DFT results

| crystal | case | method | remark | Mo 3d5/2 core-electron binding energy (CEBE) from EF on a scale anchored to one measured line [eV] | EB(Mo 3d5/2) − EB(substrate Mo 3d5/2) [eV] |
|---|---|---|---|---|---|
| bare Mo(110) surface | surface Mo atom (bonded to H and 10 Mo, and to C and Al of the adsorbate; 0.1 Å above the adsorbate-free surface's top heavy atom) beside reacted AlEt3 (split into C4H10Al (on Mo) and C2H5 (on Mo)), coverage 0.89 per nm² | RPBE ΔSCF on r2SCAN+rVV10 geometries | its lab check passed, but had no case like this; other products may be lower | 227.78 | -0.12 |